First-principles data

## Zr2PdAu (Fm-3m)
HSE12s results
volume: 19.3 Å³/atom

## sodium tin cadmium telluride (Na2SnCd2Te4) (#12)
DFT (r2SCAN) results
⟨dNN⟩ (Na site, 14-fold coordination): 3.855 Å

## K2ScBO4 (#82)
DFT (r2SCAN) results
mh* (harmonic average over directions): 2.140 mₑ

## intermetallic Mg3RhGa2 (#71)
mTASK results
D(E) averaged from about 0.2 eV below to about 0.2 eV above EF: 0.402 states/eV per atom